First-principles data

crystal	space group	system	functional	remark	result	observed
MgY3S (magnesium yttrium sulfide)	Pm-3m, cubic	-	DFT (PBEsol)	-	wavenumber of the lowest-lying optical phonon at the Brillouin zone centre (negative if imaginary) 97.20 cm^-1	-
Ga5In3N8 (gallium indium nitride)	P3m1, trigonal	-	PET-OMAD-S (machine-learned potential)	-	wavenumber of the lowest-lying optical phonon at the Brillouin zone centre (negative if imaginary) 40.83 cm^-1	-
Sr2Ir2AlSi (strontium iridium aluminum silicide)	P4mm, tetragonal	-4.5% (001) biaxial strain, out-of-plane dimension fixed	HSE12	-	wavenumber of the lowest-lying optical phonon at the Brillouin zone centre (negative if imaginary) 111.6 cm^-1	-
K1 Li1 O4 S1	I-4, tetragonal	at the lattice parameters of LiAgSO4	r2SCAN meta-GGA	-	wavenumber of the lowest-lying optical phonon at the Brillouin zone centre (negative if imaginary) -89.20 cm^-1; average ε_∞ 2.142; directionally averaged long-wavelength refractive index 1.463; double refraction (n_e − n_o) -0.002	unstrained K1 Li1 O4 S1 (II, P63): size of the birefringence 0.0006 (at 546.1 nm); unstrained K1 Li1 O4 S1 (hexagonal, P63): refractive index 1.4717 (at 589 nm, along c)
MgO (magnesium oxide)	P4_2/mnm, tetragonal	-	BEEF-vdW	-	wavenumber of the lowest-lying optical phonon at the Brillouin zone centre (negative if imaginary) 123.0 cm^-1	-
ZrTiSe4	P2/m	-	rVV10	-	wavenumber of the lowest-lying optical phonon at the Brillouin zone centre (negative if imaginary) -73.34 cm^-1	-
RuPt intermetallic	P4/mmm, tetragonal	-	DFT (PBEsol)	-	wavenumber of the lowest-lying optical phonon at the Brillouin zone centre (negative if imaginary) 164.1 cm^-1	-
Ta2Si3C4Ge	I-4m2	-3% biaxial strain in the (110) plane	r2SCAN meta-GGA	-	wavenumber of the lowest-lying optical phonon at the Brillouin zone centre (negative if imaginary) 51.56 cm^-1	-
SrHfN2	R-3m	on the lattice of CaHfN2	PET-MAD-S 1.6 (machine-learned potential)	-	wavenumber of the lowest-lying optical phonon at the Brillouin zone centre (negative if imaginary) 135.9 cm^-1	-
Ta2WVC2	Pm	-	DFT (PBEsol)	-	wavenumber of the lowest-lying optical phonon at the Brillouin zone centre (negative if imaginary) 136.0 cm^-1; EPC constant λ 0.297; mean free path of electrons at 300 K 8.770 nm	-
TaW2 intermetallic	Cmcm, orthorhombic	-	DFT (PBEsol)	-	wavenumber of the lowest-lying optical phonon at the Brillouin zone centre (negative if imaginary) 122.0 cm^-1	-
rutile PbO2	-	[100] axis strained uniaxially by +1.5%	SOGGA	doubtful: the cells may differ in a second way, such as a distortion that only some of them made, so their differences needn't come from the stated change	wavenumber of the lowest-lying optical phonon at the Brillouin zone centre (negative if imaginary) 72.43 cm^-1	-
Ge1 O4 Rh1	Cmmm, orthorhombic	-	DFT (PBEsol)	-	wavenumber of the lowest-lying optical phonon at the Brillouin zone centre (negative if imaginary) 128.3 cm^-1	-
KRb3Ag4Se4 (potassium rubidium silver selenide)	I4mm, tetragonal	sheared by +5.4% between the [001] and [110] axes	MACE-MPA-0 (machine-learned potential)	-	wavenumber of the lowest-lying optical phonon at the Brillouin zone centre (negative if imaginary) 30.64 cm^-1	-
LaRhAs (lanthanum rhodium arsenide)	P6_3/mmc, hexagonal	-	SevenNet-l3i5 (machine-learned potential)	-	wavenumber of the lowest-lying optical phonon at the Brillouin zone centre (negative if imaginary) 56.78 cm^-1	-
Na2PbHgCl6 (sodium lead mercury chloride)	R3, rhombohedral	[1-100] axis strained uniaxially by -0.75%	DFT (PBEsol)	-	wavenumber of the lowest-lying optical phonon at the Brillouin zone centre (negative if imaginary) 49.99 cm^-1; average ε_∞ 3.891; directionally averaged long-wavelength refractive index 1.973	-
Bi1 Sb1 Se1 Te2	P2/m, monoclinic	[010] axis strained uniaxially by +1.5%	BEEF-vdW	-	wavenumber of the lowest-lying optical phonon at the Brillouin zone centre (negative if imaginary) 34.80 cm^-1	-
Mg2Sc intermetallic	Fd-3m, cubic	-	SevenNet-l3i5 (machine-learned potential)	-	wavenumber of the lowest-lying optical phonon at the Brillouin zone centre (negative if imaginary) 65.25 cm^-1	-
Pt4Pd3In	I4/mmm	-	SevenNet-0 (machine-learned potential)	-	wavenumber of the lowest-lying optical phonon at the Brillouin zone centre (negative if imaginary) 57.74 cm^-1	-
TaPt intermetallic	P4/nmm, tetragonal	-3% biaxial strain parallel to (100)	r2SCAN meta-GGA	-	wavenumber of the lowest-lying optical phonon at the Brillouin zone centre (negative if imaginary) 112.1 cm^-1	-
YNiB2 (yttrium nickel boride)	Amm2, orthorhombic	[100] axis strained uniaxially by +2.25%	DFT (PBEsol)	-	wavenumber of the lowest-lying optical phonon at the Brillouin zone centre (negative if imaginary) 141.0 cm^-1	-
Nb2Pt intermetallic	I4/mcm, tetragonal	at 9 GPa	r2SCAN meta-GGA	-	wavenumber of the lowest-lying optical phonon at the Brillouin zone centre (negative if imaginary) 89.20 cm^-1	-
Cd1 N2 Si1	I-42d, tetragonal	-2.4% biaxial strain parallel to (001)	HSE06 hybrid DFT	-	wavenumber of the lowest-lying optical phonon at the Brillouin zone centre (negative if imaginary) 134.4 cm^-1	-
F4 O4 P3 Sb1	P1, triclinic	at the lattice parameters of SbAs3O4F4	r2SCAN+D3(BJ)	-	wavenumber of the lowest-lying optical phonon at the Brillouin zone centre (negative if imaginary) 43.88 cm^-1	-